PBEsol predicts that Y2Co3RuSi2Ge2 [Pm] (2 + 2 superlattice) (remark: doubtful) has a highest spin moment of any atom of 0.262 Bohr magnetons. WC gives Li2MnCl4 [Cmmm] a highest spin moment of any atom of 4.311 Bohr magnetons, a magnetocrystalline anisotropy energy (positive for an easy axis) of -0.003 meV/atom, a uniaxial magnetocrystalline anisotropy constant Ku (positive for easy axis) of -0.025 MJ/m³ and an atomic orbital magnetic moment (most magnetic element) of 0.006 Bohr magnetons. HSE06 gives a 2D sheet of neptunyl fluoride (NpO2F2) (two layers, parallel, O over O) a highest spin moment of any atom of 1.121 Bohr magnetons. TASK gives NaTbSe2 [R-3m] a highest spin moment of any atom of 5.810 Bohr magnetons. HSE03 predicts that MnPtSe2S2 [Cm] (1 + 1 superlattice) has a highest spin moment of any atom of 3.681 Bohr magnetons. HSE06 gives NaTmSe2 [R-3m] a highest spin moment of any atom of 1.957 Bohr magnetons. r2SCAN gives Mo2Ni3Pt3 [R-3m] (1 + 1 superlattice) (remark: doubtful) a highest spin moment of any atom of 1.343 Bohr magnetons. LDA predicts that Ti2AgAu [Pmm2] (1 + 1 superlattice) (remark: doubtful: the result may owe much to the strain of another method's geometry) has a highest spin moment of any atom of 0.506 Bohr magnetons. LDA gives Y2FeAu [P4/mmm] (remark: doubtful) a highest spin moment of any atom of 0.000 Bohr magnetons. vdW-DF-C09 predicts that NaCuMnTeSe [P3m1] (3 + 3 superlattice) has a highest spin moment of any atom of 4.417 Bohr magnetons. BEEF-vdW gives Hf2Zr2MnFe3 [P4/mmm] (4 + 4 superlattice) a highest spin moment of any atom of 0.000 Bohr magnetons. HSE06 gives alpha-manganese selenide (remark: not the ground state) a highest spin moment of any atom of 4.567 Bohr magnetons.